The (103) surface of Sc4Ru2ZnAl (space group P4/mmm) was studied in r2SCAN meta-GGA, where its surface energy γ equals 1.67 J/m2.
GeO2 (112) (space group I4_1/amd) was studied in DFT (PBEsol), where its surface energy γ equals 1.07 J/m2.